DFT results

- Al8Mo3 (space group #12), exact stoichiometry, axes chosen so that β = 101°: PBEsol + transition-state theory with r2SCAN vibrations (remark: the same calculation in r2SCAN missed its lab check on diffusion in compounds; a lower path may exist) activation energy for net-transport (non-tracer) diffusion of Mo along the c axis at 300 °C 5.01 eV, log10 of the mass-transport (non-tracer) diffusion coefficient of Mo along the c axis in cm²/s at 100 °C -67.8, log10 of the mass-transport (non-tracer) diffusion coefficient of Mo along the c axis in cm²/s at 300 °C -44.3, log10 of the mass-transport (non-tracer) diffusion coefficient of Mo along the c axis in cm²/s at 400 °C -37.7
- Al5Mo (space group #167), 0.2 atomic percent excess molybdenum: RPBE + transition-state theory with r2SCAN vibrations (remark: the same calculation in r2SCAN missed its lab check on diffusion in compounds; a lower path may exist) E_a(Mo, ⊥ c, 300 °C) for net transport, non-tracer 1.92 eV, log10 D of Mo (D in cm²/s, net transport, not tracer) at 100 °C, perpendicular to the c axis -29.8, log10 D of Mo (D in cm²/s, net transport, not tracer) at 300 °C, perpendicular to the c axis -20.8, log10 D of Mo (D in cm²/s, net transport, not tracer) at 400 °C, perpendicular to the c axis -18.3
- Mo3Si (space group Pm-3n), 0.2 at.% excess Si: RPBE + transition-state theory with r2SCAN vibrations (remark: the same calculation in r2SCAN missed its lab check on diffusion in compounds; a lower path may exist) diffusion activation energy Q of Mo for net transport, not tracer diffusion, at 300 °C 2.68 eV, base-10 logarithm of the net-transport diffusion coefficient of molybdenum, as distinct from its tracer value, in cm²/s at 100 °C -39.0, base-10 logarithm of the net-transport diffusion coefficient of molybdenum, as distinct from its tracer value, in cm²/s at 300 °C -26.4, base-10 logarithm of the net-transport diffusion coefficient of molybdenum, as distinct from its tracer value, in cm²/s at 400 °C -22.9